{"compound": "cubic nickel monoaluminide", "space_group": "Pm-3m", "system": "surface step with line direction [001] on the (110) plane, one-layer step without reconstruction, taken from a (430) vicinal with 14.2 Å terraces, most stable PBEsol edge at the centre of the chemical potential window, lowest coordination at Al (CN 8), 0.5 more Al per period along the step than bulk and terraces account for", "method": "RPBE on rescaled PBEsol geometries", "remark": "such dipoles came out smaller than the few measured ones", "step-induced dipole moment μ per edge repeat (μ > 0 lowers the work function) [D]": 0.241}
{"compound": "RuAl", "space_group": "Pm-3m", "system": "step along [1-10] on the (110) surface, unreconstructed, one layer high, from the vicinal (5 5 -1) surface with terraces 14.9 Å wide, lowest-energy edge termination in PBEsol at midway chemical potentials, whose least coordinated atom is Al with 7 neighbours, with 0.5 more Al atoms per period than the crystal and its terraces would have", "method": "r²SCAN+rVV10 on rescaled PBEsol geometries", "remark": "such dipoles came out smaller than the few measured ones", "step-induced dipole moment μ per edge repeat (μ > 0 lowers the work function) [D]": 0.076}